{"formula": "orthorhombic ordered Sn0.25Si0.75O2", "sg": "Cmmm", "case": "+2.25% [010]/[001] shear strain", "xc": "DFT-PBEsol", "directionally averaged hole effective mass (harmonic mean) [m₀]": 1.334, "E(ε) − E(0) [meV/atom]": 1.725, "tangential stress [GPa]": 2.765}
{"formula": "Cd3Be3S5Se", "sg": "P3m1", "case": "+2% uniaxial strain along [0001]", "xc": "DFT-PBEsol", "directionally averaged hole effective mass (harmonic mean) [m₀]": 0.545, "E(ε) − E(0) [meV/atom]": 3.027, "stress along the uniaxial loading direction (positive for tension) [GPa]": 2.584}
{"formula": "TiPt2S2Se4", "case": "sheet, uniaxial Δa/a0 = -1%, with a the shortest lattice vector", "xc": "DFT (LDA)", "directionally averaged hole effective mass (harmonic mean) [m₀]": 0.264}
{"formula": "tetragonal ordered SrZr0.5Ti0.5O3", "sg": "P4/mcc", "xc": "LAK", "remark": "doubtful", "directionally averaged hole effective mass (harmonic mean) [m₀]": 2.304}
{"formula": "monoclinic Si2CO6", "sg": "C2", "case": "[010] axis strained uniaxially by +2.4%", "xc": "DFT-PBE", "directionally averaged hole effective mass (harmonic mean) [m₀]": 2.509}
{"formula": "orthorhombic CdZnSnO4", "sg": "Pmc2_1", "xc": "DFT-PBEsol", "directionally averaged hole effective mass (harmonic mean) [m₀]": 2.085}
{"formula": "Zn6SeSTe4", "sg": "P3", "xc": "DFT-PBE", "directionally averaged hole effective mass (harmonic mean) [m₀]": 0.224}
{"formula": "Ba2SrTi3O9", "sg": "P4mm", "case": "-2.4% biaxial strain in the (001) plane", "xc": "DFT-PBEsol", "directionally averaged hole effective mass (harmonic mean) [m₀]": 1.305, "E(ε) − E(0) [meV/atom]": 14.19, "average of the two in-plane principal stresses (tension taken as positive) [GPa]": -7.278}
{"formula": "Ga3AlN4", "sg": "P3m1", "xc": "PBEsol+D3", "directionally averaged hole effective mass (harmonic mean) [m₀]": 0.533}
{"formula": "trigonal AlBNP", "sg": "P3m1", "case": "-2% equibiaxial strain in (0001)", "xc": "DFT-PBEsol", "directionally averaged hole effective mass (harmonic mean) [m₀]": 0.391, "E(ε) − E(0) [meV/atom]": 13.11, "average of the two in-plane principal stresses (tension taken as positive) [GPa]": -9.450}
{"formula": "monoclinic ordered Ga0.25Al0.75P0.75As0.25", "sg": "Cm", "case": "ε_biax = +2% in the (001) plane, all other strains zero", "xc": "DFT-PBEsol", "directionally averaged hole effective mass (harmonic mean) [m₀]": 0.255, "E(ε) − E(0) [meV/atom]": 9.559, "average of the two in-plane principal stresses (tension taken as positive) [GPa]": 3.573}
{"formula": "rhombohedral YSc2Al2N5", "sg": "R-3m", "xc": "WC", "directionally averaged hole effective mass (harmonic mean) [m₀]": 0.442}
{"formula": "zincblende ZnS", "sg": "F-43m", "case": "ε_biax = +2.4% in the (001) plane, all other strains zero", "xc": "DFT-PBE", "directionally averaged hole effective mass (harmonic mean) [m₀]": 0.363, "E(ε) − E(0) [meV/atom]": 10.56, "average of the two in-plane principal stresses (tension taken as positive) [GPa]": 3.297, "measured": "unstrained ZnS (zincblende, F-43m): hole mass = 0.59 m_e (300 K)"}
{"formula": "rhombohedral Cr2O3", "sg": "R-3c", "case": "[11-20] axis strained uniaxially by +2.25%", "xc": "DFT-PBEsol", "remark": "doubtful", "directionally averaged hole effective mass (harmonic mean) [m₀]": 2.535}
{"formula": "beta-tridymite SiO2", "case": "at a pressure of 6 GPa", "xc": "DFT-PBE", "remark": "doubtful", "directionally averaged hole effective mass (harmonic mean) [m₀]": 1.458}
{"formula": "WSSe", "case": "sheet, under an in-plane biaxial strain of +3.2%", "xc": "LAK", "directionally averaged hole effective mass (harmonic mean) [m₀]": 1.387, "E(ε) − E(0) [meV/atom]": 30.88, "average in-plane stress σ2D (+ tensile, − compressive) [N/m]": 4.736}
{"formula": "cubic Cs2YAgF6", "sg": "Fm-3m", "xc": "WC", "directionally averaged hole effective mass (harmonic mean) [m₀]": 2.268}
{"formula": "tetragonal SrAl2HfO6", "sg": "P4/mmm", "xc": "DFT (r2SCAN)", "remark": "doubtful", "directionally averaged hole effective mass (harmonic mean) [m₀]": 0.852}
{"formula": "LiAsO2", "sg": "P3m1", "xc": "r²SCAN+D3(BJ)", "directionally averaged hole effective mass (harmonic mean) [m₀]": 0.497}
{"formula": "rocksalt KBr", "sg": "Fm-3m", "case": "at a pressure of 1 GPa", "xc": "PBEsol+D3(BJ)", "directionally averaged hole effective mass (harmonic mean) [m₀]": 1.180}
{"formula": "anti-Ruddlesden–Popper Ca4As2O", "sg": "I4/mmm", "case": "[001] axis strained by +2%, remaining dimensions unchanged", "xc": "DFT-PBEsol", "directionally averaged hole effective mass (harmonic mean) [m₀]": 0.301, "E(ε) − E(0) [meV/atom]": 2.881, "stress along the uniaxial loading direction (positive for tension) [GPa]": 2.150}
{"formula": "trigonal ordered Ga0.5Al0.5N", "sg": "P3m1", "case": "+0.8% equibiaxial strain in (0001)", "xc": "DFT-PBEsol", "directionally averaged hole effective mass (harmonic mean) [m₀]": 0.682, "E(ε) − E(0) [meV/atom]": 1.821, "average of the two in-plane principal stresses (tension taken as positive) [GPa]": 3.435}
{"formula": "Os2GaP", "sg": "P21", "xc": "DFT-PBE", "remark": "doubtful: the gap is so narrow that the bands may be inverted", "directionally averaged hole effective mass (harmonic mean) [m₀]": 0.712}
{"formula": "tetragonal InGa2P3", "sg": "I-4m2", "case": "[100] axis strained uniaxially by -1.2%", "xc": "DFT (r2SCAN)", "directionally averaged hole effective mass (harmonic mean) [m₀]": 0.225, "E(ε) − E(0) [meV/atom]": 1.265, "stress along the uniaxial loading direction (positive for tension) [GPa]": -1.545}
{"formula": "monoclinic ZrSn2GeSi2N8", "sg": "Pm", "case": "[001] axis strained uniaxially by -3%", "xc": "DFT-PBE", "remark": "doubtful", "directionally averaged hole effective mass (harmonic mean) [m₀]": 1.851}
{"formula": "tetragonal ordered Mg0.5Cd0.5PbO2", "sg": "I4mm", "case": "+1.6% equibiaxial strain in (001)", "xc": "r²SCAN+rVV10+SOC", "directionally averaged hole effective mass (harmonic mean) [m₀]": 1.015}
{"formula": "orthorhombic K5AuO2I2", "sg": "Pbam", "xc": "WC", "remark": "doubtful: the result may have an error that comes from the set-up or the analysis", "directionally averaged hole effective mass (harmonic mean) [m₀]": 4.211}
{"formula": "trigonal ordered CuAl0.5Ga0.5O2", "sg": "P-3m1", "xc": "DFT-PBE", "remark": "doubtful", "directionally averaged hole effective mass (harmonic mean) [m₀]": 4.228}
{"formula": "trigonal TiO2", "sg": "P3_121", "case": "keeping the SnO2 lattice", "xc": "DFT (LDA)", "directionally averaged hole effective mass (harmonic mean) [m₀]": 1.764, "measured": "unstrained TiO2 (anatase, I41/amd): hole mass = 0.8 m_e (298 K)"}
{"formula": "rhombohedral AgCu3OS", "sg": "R3m", "xc": "DFT (r2SCAN)", "directionally averaged hole effective mass (harmonic mean) [m₀]": 2.957}
{"formula": "Pb2ZrTiO6", "sg": "R3m", "case": "-1% uniaxial strain along [0001]", "xc": "DFT-PBEsol", "directionally averaged hole effective mass (harmonic mean) [m₀]": 0.591, "E(ε) − E(0) [meV/atom]": 0.797, "stress along the uniaxial loading direction (positive for tension) [GPa]": -1.662}
{"formula": "monoclinic ordered Sn0.25Ge0.25Si0.5O2", "sg": "C2", "case": "+2.4% equibiaxial strain in (100)", "xc": "DFT (LDA)", "remark": "doubtful: it relaxed to a cell whose proportions differ from the given one's by over 8%", "directionally averaged hole effective mass (harmonic mean) [m₀]": 2.990, "E(ε) − E(0) [meV/atom]": 1.804, "average of the two in-plane principal stresses (tension taken as positive) [GPa]": 0.974}